Computed values

Within r2SCAN shifted to the HSE06 gap, KYAs2O7 (space group C2) is found to have a refractive index at 589 nm at 36° to the c axis of 1.69, a n (E ∥ b, λ = 589 nm) of 1.71 and an index of refraction at 46° to the a-axis for a wavelength of 589 nm of 1.71.